r2SCAN meta-GGA predicts that skutterudite CeFe₄P₁₂ has an enthalpy of formation of -0.60 eV per atom. r2SCAN+rVV10 predicts that CsLiZnTe₂ [I-4m2] has a net magnetization of 0.00 Bohr magnetons per atom. r2SCAN meta-GGA predicts that the (100) surface of Th2C [Fd-3m] has a work function φ of 2.93 eV. r2SCAN meta-GGA predicts that the (111) surface of Zr3TaSi2 [Fmm2] has a specific surface energy of 2.18 J/m2. r2SCAN+U predicts that LiCrGe2O6 [C2/c] (remark: the magnetic order is undecided) has a net magnetization of 0.30 Bohr magnetons per atom. r2SCAN meta-GGA gives LiHgAsO4 [I-4] an average volume per atom of 14.7 Å³/atom. DFT (HSE06) predicts that monoclinic vanadium(III) oxide has a HSE06 generalized Kohn–Sham gap underlying the G₀W₀ calculation of 2.15 eV. r2SCAN meta-GGA gives FeCo₃B₄ [Pm] an average volume per atom of 7.7 Å³/atom. PBEsol+Gutzwiller predicts that V₂RuPt [Cmmm] (bands: pbesol) has a mass enhancement in the Gutzwiller approximation of 1.11, a Gutzwiller linear specific-heat coefficient γ per f.u. of 6.8 mJ/(mol K²) and a single-axis root-mean-square local moment of the most magnetic atom in the Gutzwiller approximation of 1.759 μ_B. r2SCAN meta-GGA predicts that CdZn₄S₅ [P3m1] has a net magnetization of 0.00 Bohr magnetons per atom. r2SCAN meta-GGA predicts that TaCo4Be3 [P4/mmm] has a modulus of elasticity in shear of 123 GPa and a modulus of elasticity in tension of 311 GPa. r2SCAN meta-GGA predicts that SrRhZn₃ [P4/nmm] has a net magnetization of 0.00 Bohr magnetons per atom. r2SCAN meta-GGA predicts that MnFeSi₂ [P2₁] has a largest atomic magnetic moment of 1.99 μ_B, a magnetization of 0.81 T, an abs((N_↑ − N_↓)/(N_↑ + N_↓)) at EF of 67 % and an energy gain of the FM state over the most stable alternative spin configuration of 21.2 meV per magnetic atom. r2SCAN meta-GGA predicts that the (113) surface of HoPt₅Si [P4/mmm] has a work function φ of 4.96 eV. Boltzmann equation in PET-OMat, on a structure that the potential relaxed and DFT didn't gives beta-beryllium nitride (temperature: 300) a wave-like tunneling fraction of κL at 300 K from the Boltzmann transport equation with a machine learning potential of 4.00 %, a proportion of heat-carrying phonon scattering due to 4-phonon interactions at 300 K (Peierls-Boltzmann equation, machine-learning force field) of 5.0 %, a phonon mean-free-path at a normalised accumulated thermal conductivity of 0.5 at 300 K (Peierls–Boltzmann equation, ML interatomic potential) of 14.4 nm, a lattice contribution to the a-axis thermal conductivity at 300 K (MLFF + BTE) of 21.32 W/mK, a κ_lat along the b axis at 300 K from the phonon Boltzmann equation with a machine-learned potential of 21.32 W/mK and a lattice thermal conductivity along the c axis at 300 K (BTE, MLIP) of 21.37 W/mK. the RPA on formation and cohesion (on r2SCAN's orbitals) predicts that CsCl-type calcium telluride has a RPA formation energy of -1.53 eV per atom and an E_coh (RPA) of 3.42 eV per atom. In experiments on CaTe (B1, Fm-3m), the formation enthalpy is -263.6 kJ/mol, or -1.366 eV/atom (298.15 K). In experiments on CaTe (Fm-3m), the cohesive energy is 662 kJ/mol (heats of formation). r2SCAN meta-GGA gives the (112) surface of NbPtGe [Pnma] a work function φ of 4.78 eV. Boltzmann equation in r2SCAN predicts that Hf₆NiAl₂ [P-62m] (temperature: 300) has a mean phonon Γ/ω at 300 K (r2SCAN BTE) of 2.38 % and a proportion of κL due to wave-like phonon tunnelling at 300 K (Boltzmann equation, r2SCAN) of 5.48 %. the RPA on the bulk modulus (on r2SCAN's orbitals) predicts that MgAgBi [F-43m] has a RPA bulk modulus of 60.3 GPa. r2SCAN meta-GGA gives FeCo₈ [I4/mmm] a modulus of elasticity in shear of 108 GPa and a modulus of elasticity in tension of 275 GPa. r2SCAN meta-GGA predicts that CaMnBi₂ [P4/nmm] has a net magnetization of 0.00 Bohr magnetons per atom. r2SCAN meta-GGA gives HfWO₄ [Cmmm] a mass density of 9.80 g/cc, a signed distance to the hull of all other phases (positive above) of 193 meV per atom and a cohesive energy of 7.05 eV per atom. r2SCAN meta-GGA gives Mg2Cd3TeS4 [I-4m2] an average volume per atom of 26.0 Å³/atom. r2SCAN meta-GGA predicts that GdNi4Si [Cmmm] has a mass density of 8.66 g/cc, a signed distance to the hull of all other phases (positive above) of -52 meV per atom, a cohesive energy of 5.11 eV per atom and a Fermi-level density of states of 0.60 per eV per atom.